Computed values

At the PET-OMat-S+D3(BJ) (machine-learned potential) level, a two-dimensional structure of BaCaBi2S4F2 (remark: doubtful: the cell and its end members may not have kept one structure) shows an E_mix (reference: CaBiS2F and BaBiS2F sheets of the same type) of 13.91 meV per atom.

At the PET-OMat-S+D3(BJ) (machine-learned potential) level, a two-dimensional structure of BaCa3Bi4S8F4 (remark: doubtful: the cell and its end members may not have kept one structure) shows an E_mix (reference: CaBiS2F and BaBiS2F sheets of the same type) of 12.90 meV per atom.